Simulation summary

formula; symmetry; case; method; remark; surface energy [J/m2]
LaAu6(010) surface; C2/c; film thickness 7.8 Å; r2SCAN; -; 0.94
Pd5Au7(100) surface; C2/m; film thickness 12.8 Å; rev-vdW-DF2; doubtful: it includes the strain energy of another functional's geometry; 1.55